Relaxed structures from a DFT study of randomly placed Nb atoms on Ti sites in TiSi2 (Fddd); 6.2 per 100 lattice sites, or 19% of the Ti sites

They can include metastable forms, forms that only their symmetry keeps from distorting, and reference structures, such as a clean host or a free molecule. Many lattices were held, and may come from another functional. Learned potentials proposed many of the starting structures, and made any amorphous part.

A periodic cell (13 Nb, 140 Si and 57 Ti atoms), relaxed in PBEsol with the lattice free:
210
Lattice="-4.7774 -12.2964 4.264 4.7799 4.1002 12.7988 -11.9415 8.1969 4.2643" pbc="T T T"
Si -1.17 -3.394 2.13
Nb -3.579 -2.049 2.132
Si -1.171 -0.699 2.132
Si -3.583 0.732 2.129
Si -2.369 1.308 4.244
Si -4.796 2.776 4.242
Si -4.774 -10.967 4.269
Ti -4.782 -8.197 4.268
Si -2.405 -6.85 4.263
Si -4.775 -5.435 4.262
Ti -7.17 -4.102 4.252
Ti -2.385 -4.097 4.253
Si -4.801 -2.788 4.28
Si -7.138 -1.313 4.279
Si -2.36 -1.316 4.282
Ti -4.767 -0.001 4.257
Ti 0.005 -0.002 4.266
Si -7.171 1.348 4.261
Si -9.546 2.766 4.263
Ti -7.166 4.099 4.263
Si -9.557 5.434 4.263
Ti -5.972 -10.241 6.39
Si -8.357 -8.893 6.392
Si -3.604 -8.935 6.373
Si -10.754 -7.489 6.393
Si -5.975 -7.495 6.391
Ti -8.364 -6.15 6.396
Ti -3.585 -6.147 6.399
Si -10.775 -4.837 6.375
Si -5.995 -4.84 6.372
Si -1.194 -4.804 6.392
Si -8.337 -3.367 6.374
Si -3.553 -3.371 6.373
Ti -10.751 -2.051 6.402
Ti -1.192 -2.05 6.405
Ti -5.968 -2.048 6.406
Si -13.137 -0.77 6.393
Si -8.389 -0.733 6.376
Si -3.583 -0.721 6.397
Si -10.725 0.739 6.372
Si -5.971 0.731 6.37
Si -1.177 0.702 6.401
Ti -13.136 2.048 6.398
Ti -8.358 2.052 6.397
Nb -3.581 2.052 6.396
Ti 1.197 2.051 6.402
Si -10.741 3.391 6.391
Si -5.987 3.402 6.396
Si -1.193 3.378 6.377
Si -8.364 4.813 6.394
Si -3.58 4.824 6.398
Ti -10.743 6.146 6.392
Ti -5.963 6.155 6.395
Si -4.79 -9.566 8.528
Ti -7.173 -8.201 8.523
Nb -2.39 -8.206 8.522
Si -9.561 -6.88 8.525
Si -4.801 -6.875 8.521
Si -11.963 -5.462 8.531
Si -7.17 -5.463 8.528
Si -2.363 -5.424 8.524
Ti -14.332 -4.105 8.537
Nb -9.558 -4.106 8.527
Nb -4.777 -4.095 8.519
Ti 0.001 -4.096 8.523
Si -11.964 -2.781 8.531
Si -7.166 -2.764 8.531
Si -2.371 -2.742 8.534
Si -14.35 -1.35 8.53
Si -9.555 -1.338 8.532
Si -4.753 -1.323 8.533
Si 0.007 -1.345 8.534
Nb -11.939 0 8.525
Nb -7.163 0.002 8.53
Ti -2.386 0.001 8.534
Si -0.001 1.316 8.535
Si -9.551 1.367 8.529
Si 2.386 2.729 8.537
Si -11.938 2.787 8.524
Si -7.161 2.78 8.528
Ti -9.549 4.103 8.53
Ti -4.776 4.096 8.532
Nb -0.001 4.093 8.543
Si -7.143 5.421 8.511
Si -2.41 5.443 8.535
Si -11.939 5.454 8.529
Si -9.574 6.871 8.511
Si -4.779 1.332 8.553
Si -2.387 2.78 8.555
Si -1.169 -3.36 10.645
Si -3.581 -7.432 10.664
Ti -5.967 -6.147 10.663
Ti -1.194 -6.149 10.665
Si -3.583 -4.859 10.663
Si -13.132 -4.81 10.662
Si -8.338 -4.824 10.684
Si -15.521 -3.39 10.663
Si -10.766 -3.366 10.685
Si -5.99 -3.368 10.684
Ti -3.579 -2.052 10.668
Ti -13.137 -2.044 10.665
Ti -8.359 -2.049 10.666
Ti 1.199 -2.044 10.67
Si -10.726 -0.729 10.684
Si -5.954 -0.735 10.689
Si -1.192 -0.709 10.665
Si -8.381 0.728 10.684
Si -3.581 0.71 10.667
Si 1.197 0.709 10.666
Si -13.134 0.769 10.659
Ti -10.748 2.054 10.661
Ti -5.977 2.05 10.665
Ti -1.188 2.051 10.661
Si -8.36 3.376 10.662
Si -3.58 3.398 10.668
Si 1.222 3.366 10.69
Si -10.762 4.798 10.66
Si -5.949 4.807 10.666
Si -1.214 4.846 10.689
Nb -8.356 6.152 10.666
Ti -3.579 6.158 10.667
Si -10.761 7.492 10.664
Si -5.949 7.5 10.664
Si -8.357 8.921 10.664
Si -2.384 -6.862 12.805
Si -9.561 -5.439 12.801
Si -4.805 -5.423 12.806
Si 0.007 -5.432 12.799
Ti -11.946 -4.11 12.799
Ti -7.169 -4.102 12.806
Nb -2.388 -4.09 12.802
Si -14.331 -2.785 12.794
Si -9.543 -2.769 12.802
Si -4.791 -2.741 12.801
Si 0.003 -2.729 12.799
Si -11.921 -1.352 12.794
Si -7.173 -1.335 12.803
Si -2.388 -1.314 12.797
Ti -9.545 -0.004 12.801
Ti -4.77 0.007 12.801
Ti 0.007 0.003 12.798
Si -11.918 1.343 12.796
Si -7.16 1.341 12.801
Si -2.365 1.327 12.78
Si 2.416 1.322 12.78
Si -9.541 2.763 12.793
Si -4.798 2.788 12.78
Si -0.023 2.786 12.783
Ti -7.165 4.1 12.789
Ti -2.394 4.098 12.802
Ti 2.388 4.096 12.811
Si -9.578 5.412 12.814
Si -4.775 5.446 12.796
Si 0.004 5.445 12.799
Si -7.137 6.871 12.816
Si -2.392 6.858 12.801
Ti -9.55 8.192 12.796
Ti -4.772 8.197 12.796
Si -7.154 9.512 12.802
Ti -3.583 -6.142 14.932
Si -5.975 -4.8 14.939
Si -8.354 -3.388 14.933
Ti -1.197 -2.051 14.932
Ti -10.749 -2.046 14.93
Ti -5.974 -2.048 14.931
Si -13.136 -0.757 14.929
Si -8.363 -0.711 14.932
Si -3.59 -0.728 14.93
Si 1.201 -0.725 14.927
Si -10.725 0.732 14.911
Si -5.993 0.698 14.925
Si -1.192 0.692 14.928
Ti -8.361 2.052 14.931
Nb -3.584 2.053 14.931
Si -10.767 3.366 14.905
Si -5.988 3.404 14.926
Si -1.193 3.414 14.93
Si -8.333 4.839 14.908
Si -3.585 4.834 14.925
Ti -5.961 6.151 14.936
Ti -1.194 6.153 14.926
Si -8.356 7.493 14.929
Si -3.58 7.506 14.93
Si -5.961 8.904 14.934
Ti -8.348 10.25 14.927
Si -1.21 -7.466 14.958
Si -1.175 -4.831 14.954
Si -3.605 -3.373 14.956
Si 1.177 -3.375 14.95
Ti -4.768 4.1 17.049
Si -2.392 -5.438 17.066
Ti -4.778 -4.102 17.068
Si -7.162 -2.76 17.062
Si -2.386 -2.759 17.064
Si -9.531 -1.364 17.061
Si -4.774 -1.345 17.063
Nb -11.935 -0.004 17.067
Ti -7.165 -0.003 17.055
Si -9.528 1.325 17.064
Si -4.801 1.304 17.076
Si -7.135 2.751 17.055
Nb -9.549 4.104 17.057
Si -7.146 5.453 17.063
Si -9.542 6.881 17.06
Ti -7.16 8.197 17.061
Si -7.164 10.951 17.065
Ti -8.357 -2.052 19.196
Si -10.72 -0.736 19.217
Si -8.357 0.697 19.196
Ti -10.746 2.045 19.196

A periodic cell (13 Nb, 140 Si and 57 Ti atoms), relaxed in PBEsol with the lattice free:
210
Lattice="-11.9381 -4.0964 -0.0059 2.3971 -12.3049 8.5313 -2.3846 8.2027 12.7925" pbc="T T T"
Ti -10.738 -6.153 2.116
Si -8.32 -4.832 2.139
Si -10.767 -3.361 2.146
Si -5.966 -3.399 2.127
Si -1.199 -3.397 2.124
Ti -8.357 -2.05 2.123
Ti -3.585 -2.053 2.129
Si -5.964 -0.729 2.13
Si -1.191 -0.707 2.133
Si -7.137 -6.887 4.231
Si -9.571 -5.421 4.233
Si 0.014 -2.775 4.233
Si -2.417 -1.311 4.244
Ti -9.545 -8.196 4.253
Si -2.407 -6.856 4.254
Si -4.775 -5.438 4.255
Si 0.005 -5.427 4.258
Ti -11.944 -4.1 4.266
Ti -7.162 -4.097 4.264
Ti -2.387 -4.094 4.257
Si -9.544 -2.77 4.261
Si -4.771 -2.761 4.261
Si -11.961 -1.35 4.262
Si -7.14 -1.349 4.258
Ti -4.776 0.006 4.263
Si -2.393 1.342 4.26
Si -8.369 -11.614 6.388
Ti -10.749 -10.253 6.386
Nb -5.965 -10.258 6.385
Ti -1.18 -10.247 6.393
Si -8.38 -8.948 6.369
Si -3.546 -8.896 6.388
Si 1.217 -8.937 6.42
Si -10.732 -7.478 6.363
Si -1.213 -7.469 6.414
Si -5.924 -7.449 6.374
Nb -8.344 -6.138 6.384
Ti -3.577 -6.145 6.386
Si -1.218 -4.858 6.375
Si -10.731 -4.781 6.386
Si -5.941 -4.789 6.389
Si -8.343 -3.359 6.397
Si -3.598 -3.398 6.391
Ti -10.739 -2.042 6.39
Ti -5.965 -2.049 6.393
Nb -1.193 -2.05 6.388
Si -8.325 -0.724 6.414
Si -3.599 -0.699 6.396
Si -10.742 0.731 6.42
Si -5.963 0.712 6.401
Si -1.199 0.729 6.393
Ti -3.577 2.046 6.399
Si -1.192 3.384 6.399
Si -9.561 -15.055 8.522
Si -7.149 -13.638 8.521
Si -2.374 -13.647 8.526
Ti -9.543 -12.3 8.527
Ti -4.764 -12.307 8.524
Ti 0.01 -12.312 8.531
Si -7.17 -11 8.545
Si -2.353 -10.998 8.512
Si -9.547 -9.564 8.524
Si -0.004 -9.559 8.539
Si -4.746 -9.493 8.522
Nb -7.154 -8.2 8.529
Ti -2.38 -8.204 8.54
Si -9.542 -6.893 8.525
Si 0.004 -6.888 8.527
Si -4.75 -6.846 8.53
Si -11.937 -5.359 8.522
Si -7.131 -5.39 8.546
Si -2.407 -5.444 8.531
Ti -9.541 -4.097 8.524
Ti -4.773 -4.099 8.534
Nb 0.002 -4.107 8.533
Si -2.427 -2.774 8.543
Si -11.939 -2.742 8.523
Si -7.15 -2.746 8.53
Si -9.548 -1.334 8.527
Si -4.778 -1.339 8.529
Ti -11.937 -0.003 8.527
Ti -7.157 0.006 8.532
Ti -2.387 0.009 8.522
Si -9.539 1.349 8.532
Si -4.775 1.345 8.529
Si -7.161 2.763 8.53
Si -2.392 2.758 8.534
Ti -4.774 4.099 8.532
Si -8.369 -13.049 10.642
Si -5.949 -11.58 10.645
Si -10.716 -3.333 10.639
Si -1.237 -0.721 10.65
Si -1.164 -11.603 10.665
Nb -3.565 -10.254 10.665
Ti 1.202 -10.253 10.66
Ti -8.344 -10.248 10.66
Si -10.714 -8.955 10.68
Si -5.952 -8.929 10.689
Si -1.165 -8.905 10.665
Si -8.345 -7.463 10.692
Si -3.572 -7.471 10.668
Si 1.2 -7.511 10.664
Ti -5.958 -6.151 10.665
Ti -1.187 -6.153 10.65
Nb -10.743 -6.144 10.665
Si -8.332 -4.787 10.661
Si -3.583 -4.799 10.667
Si -5.958 -3.38 10.664
Si -1.23 -3.369 10.681
Ti -8.349 -2.041 10.653
Ti -3.586 -2.043 10.663
Si -10.729 -0.695 10.654
Si -5.963 -0.703 10.657
Si -13.109 0.704 10.659
Si -8.348 0.712 10.66
Si -3.587 0.704 10.656
Ti -10.737 2.052 10.66
Ti -5.966 2.052 10.657
Ti -1.189 2.052 10.667
Si -8.353 3.393 10.655
Si -3.582 3.373 10.663
Si -5.99 4.8 10.655
Nb -3.583 6.152 10.66
Nb -7.153 -12.307 12.797
Si -9.538 -10.985 12.771
Si -4.761 -10.98 12.824
Si -7.158 -9.53 12.801
Si -2.353 -9.511 12.819
Ti -9.545 -8.199 12.801
Ti -4.762 -8.195 12.804
Ti 0.01 -8.202 12.802
Si -2.379 -6.857 12.796
Si -7.137 -6.846 12.804
Si -9.501 -5.412 12.814
Si -4.77 -5.437 12.799
Si -0.03 -5.43 12.78
Nb -11.928 -4.098 12.788
Ti -7.149 -4.094 12.795
Ti -2.386 -4.108 12.802
Si -4.773 -2.762 12.79
Si -0.013 -2.807 12.822
Si -9.517 -2.74 12.791
Si -2.403 -1.354 12.799
Si -11.933 -1.324 12.786
Si -7.151 -1.336 12.784
Ti -9.545 0.003 12.789
Ti -4.774 0.005 12.788
Si -11.931 1.338 12.785
Si -7.154 1.339 12.788
Si -2.408 1.352 12.788
Si -9.524 2.749 12.784
Si -4.781 2.76 12.794
Nb -11.933 4.105 12.789
Ti -7.159 4.098 12.791
Ti -2.384 4.103 12.791
Si -9.521 5.449 12.791
Si -4.8 5.409 12.807
Si -2.389 6.874 12.816
Nb -10.734 -10.244 14.919
Ti -5.958 -10.247 14.929
Si -8.323 -8.898 14.925
Si -3.578 -8.915 14.934
Si -10.73 -7.47 14.928
Si -5.952 -7.484 14.934
Si -1.209 -7.504 14.924
Ti -8.345 -6.155 14.926
Ti -3.578 -6.153 14.921
Si -10.717 -4.819 14.946
Si -5.958 -4.806 14.922
Si -1.204 -4.802 14.931
Si -8.35 -3.392 14.92
Si -3.584 -3.387 14.923
Ti -10.74 -2.049 14.908
Ti -5.963 -2.046 14.913
Ti -1.19 -2.044 14.932
Si -13.124 -0.706 14.913
Si -8.336 -0.704 14.909
Si -3.599 -0.731 14.905
Si -10.738 0.711 14.915
Si -5.964 0.71 14.92
Si -1.194 0.771 14.924
Ti -8.344 2.055 14.913
Ti -3.578 2.051 14.924
Si -5.965 3.388 14.92
Si -2.403 -5.432 17.038
Si -7.13 -2.793 17.028
Si -9.551 -1.31 17.018
Si -9.515 -9.519 17.074
Ti -7.146 -8.2 17.056
Si -9.535 -6.861 17.056
Si -4.762 -6.857 17.058
Si 0.012 -6.927 17.059
Si -11.918 -5.448 17.055
Si -7.146 -5.445 17.052
Ti -9.532 -4.094 17.059
Ti -4.764 -4.104 17.056
Ti 0.007 -4.103 17.055
Si -2.386 -2.785 17.056
Si -11.907 -2.749 17.051
Si -4.788 -1.356 17.054
Ti -7.155 -0.008 17.051
Nb -2.381 -0.006 17.061
Si -10.738 -8.921 19.164
Si -8.315 -7.471 19.172
Ti -10.73 -6.15 19.183
Ti -5.958 -6.15 19.186
Si -8.338 -4.831 19.179
Si -3.585 -4.808 19.191
Si -5.945 -3.4 19.185
Si -1.187 -3.378 19.189

A periodic cell (13 Nb, 140 Si and 57 Ti atoms), relaxed in PBEsol with the lattice free:
210
Lattice="-11.9388 -0.0044 -4.2635 -2.3938 -12.303 8.531 -2.3888 8.2049 12.802" pbc="T T T"
Nb -10.745 -2.047 -2.132
Si -8.34 -0.704 -2.129
Si -10.744 0.721 -2.129
Si -11.965 -5.423 -0.019
Ti -9.556 -4.108 0.002
Si -11.943 -2.819 0.001
Si -7.162 -2.757 0.004
Si -9.53 -1.32 0.02
Si -4.782 -1.343 0.004
Ti -11.941 -0.008 0.001
Ti -7.165 -0.002 0.004
Ti -2.393 0.004 0.002
Si -9.548 1.331 0.001
Si -13.16 -7.511 2.127
Nb -10.749 -6.157 2.128
Si -13.154 -4.824 2.136
Si -8.329 -4.804 2.129
Si -10.723 -3.38 2.137
Si -5.968 -3.381 2.135
Ti -8.354 -2.052 2.136
Ti -3.59 -2.053 2.13
Nb -13.137 -2.048 2.141
Si -10.73 -0.693 2.134
Si -5.972 -0.713 2.135
Si -1.212 -0.696 2.132
Si -13.143 0.725 2.129
Si -8.353 0.701 2.134
Si -3.586 0.711 2.135
Ti -5.974 2.048 2.143
Ti -10.746 2.053 2.129
Si -13.155 3.371 2.111
Si -7.146 -6.889 4.246
Si -2.413 -1.32 4.246
Si -11.916 1.293 4.249
Si -11.946 -9.551 4.265
Ti -9.554 -8.203 4.266
Si -11.945 -6.925 4.265
Si -9.553 -5.389 4.263
Si -4.779 -5.446 4.264
Ti -11.947 -4.1 4.267
Ti -7.168 -4.103 4.268
Ti -2.393 -4.1 4.268
Si -9.55 -2.754 4.268
Si -4.779 -2.758 4.262
Si -11.92 -1.326 4.289
Si -7.161 -1.345 4.261
Ti -9.55 -0.004 4.264
Ti -4.778 0 4.262
Si -7.163 1.331 4.267
Si -2.393 1.336 4.261
Si -9.533 2.734 4.265
Si -4.775 2.754 4.265
Nb -11.941 4.095 4.27
Si -8.378 -11.613 6.401
Ti -10.755 -10.26 6.398
Nb -5.976 -10.258 6.404
Si -13.145 -8.933 6.399
Si -8.375 -8.931 6.4
Si -3.569 -8.908 6.398
Si -10.752 -7.512 6.398
Si -5.952 -7.483 6.4
Nb -13.144 -6.155 6.402
Nb -8.355 -6.151 6.402
Ti -3.588 -6.155 6.39
Si -10.748 -4.792 6.398
Si -5.953 -4.797 6.395
Si -13.143 -3.376 6.401
Si -8.354 -3.363 6.399
Si -3.607 -3.391 6.395
Ti -10.748 -2.055 6.405
Ti -5.974 -2.046 6.392
Si -13.137 -0.724 6.407
Si -8.349 -0.702 6.393
Si -3.606 -0.703 6.397
Si -10.724 0.699 6.403
Si -5.981 0.711 6.391
Nb -13.129 2.046 6.406
Ti -8.357 2.041 6.397
Ti -3.587 2.051 6.393
Si -10.705 3.368 6.422
Si -5.987 3.363 6.377
Si -8.349 4.806 6.407
Si -13.154 4.856 6.425
Si -2.395 -10.959 8.53
Si -14.329 -9.551 8.528
Si -9.555 -9.559 8.533
Ti -11.942 -8.211 8.527
Ti -7.165 -8.206 8.531
Ti -2.392 -8.201 8.533
Si -14.363 -6.891 8.55
Si -9.553 -6.93 8.535
Si -4.779 -6.857 8.534
Si -11.941 -5.385 8.532
Si -2.419 -5.424 8.513
Ti -14.334 -4.096 8.53
Ti -9.548 -4.105 8.529
Ti -4.779 -4.102 8.532
Si -11.949 -2.754 8.536
Si -7.141 -2.789 8.514
Si -4.779 -1.358 8.531
Si -14.336 -1.346 8.544
Si -9.572 -1.309 8.511
Ti -11.947 0.003 8.534
Ti -7.165 -0.002 8.537
Ti -2.385 -0.006 8.531
Si -9.554 1.341 8.536
Si -4.764 1.294 8.512
Si -7.206 2.777 8.514
Si -2.41 2.764 8.514
Ti -14.323 4.1 8.549
Ti -9.553 4.104 8.541
Nb -4.783 4.103 8.532
Si -11.912 5.411 8.527
Si -7.185 5.451 8.537
Si -2.396 5.462 8.531
Si -14.352 6.89 8.522
Si -9.56 6.859 8.543
Si -7.191 -10.993 8.557
Si -4.76 -9.52 8.553
Si -7.14 -5.423 8.553
Si -2.42 -2.787 8.551
Si -14.351 1.307 8.56
Si -11.922 2.781 8.558
Si -13.133 -7.476 10.641
Si -10.748 -3.352 10.648
Ti -3.585 -10.256 10.668
Si -10.751 -8.936 10.664
Si -5.979 -8.92 10.666
Si -8.337 -7.512 10.67
Si -3.608 -7.501 10.66
Nb -10.748 -6.152 10.673
Ti -5.973 -6.157 10.676
Si -13.185 -4.827 10.655
Si -8.341 -4.817 10.666
Si -3.607 -4.806 10.669
Si -5.951 -3.401 10.67
Ti -13.138 -2.052 10.674
Nb -8.359 -2.047 10.663
Ti -3.584 -2.046 10.675
Si -10.767 -0.694 10.67
Si -5.956 -0.722 10.668
Si -13.137 0.701 10.671
Si -8.377 0.721 10.671
Si -3.581 0.696 10.671
Ti -10.744 2.05 10.674
Nb -5.973 2.054 10.669
Si -13.133 3.374 10.674
Si -8.374 3.411 10.671
Si -3.568 3.39 10.691
Si -10.727 4.809 10.676
Si -5.997 4.851 10.687
Ti -8.357 6.154 10.671
Ti -3.589 6.154 10.668
Si -5.971 7.485 10.675
Ti -9.56 -8.2 12.793
Ti -4.786 -8.207 12.788
Si -11.946 -6.898 12.825
Si -7.17 -6.864 12.801
Si -14.35 -5.433 12.805
Si -9.511 -5.42 12.823
Si -4.782 -5.441 12.803
Nb -11.944 -4.101 12.805
Ti -7.165 -4.097 12.801
Si -9.549 -2.773 12.827
Si -4.78 -2.761 12.805
Si -14.352 -2.742 12.803
Si -11.944 -1.325 12.803
Si -7.143 -1.315 12.82
Ti -14.329 0.003 12.801
Ti -9.552 -0.004 12.807
Ti -4.782 0.003 12.802
Si -11.918 1.324 12.785
Si -7.187 1.313 12.828
Si -9.552 2.758 12.805
Si -4.767 2.785 12.828
Ti -7.168 4.097 12.807
Si -4.775 5.449 12.807
Si -5.954 -7.46 14.907
Ti -8.355 -6.161 14.941
Ti -13.139 -6.145 14.936
Ti -3.589 -6.148 14.937
Si -15.521 -4.798 14.938
Si -5.971 -4.806 14.933
Si -8.357 -3.392 14.937
Si -3.592 -3.381 14.933
Ti -15.526 -2.052 14.935
Ti -10.76 -2.055 14.936
Ti -5.968 -2.051 14.937
Si -13.14 -0.729 14.936
Si -8.355 -0.709 14.937
Si -3.589 -0.71 14.934
Si -10.735 0.708 14.936
Si -5.967 0.717 14.937
Ti -3.587 2.048 14.936
Ti -8.358 2.062 14.937
Si -5.984 3.393 14.942
Si -3.612 4.812 14.935
Si -10.732 -4.838 14.96
Si -13.161 -3.366 14.958
Si -9.573 -1.317 17.049
Si -7.173 -5.417 17.065
Ti -14.338 -4.105 17.076
Ti -9.551 -4.094 17.071
Ti -4.782 -4.098 17.068
Si -11.939 -2.762 17.071
Si -7.144 -2.775 17.053
Si -4.784 -1.338 17.066
Ti -7.167 -0.002 17.067
Si -4.783 1.346 17.063
Si -5.957 -3.395 19.203
